DFT results

PBE0-D3(BJ)//ωB97X-D3(BJ) gives the gas-phase dissociative ionization e⁻ + Si(CF3) → Si + CF3⁺ + 2 e⁻ (remark: not checked against measurements) a thermochemical threshold energy at 0 K of 11.80 eV.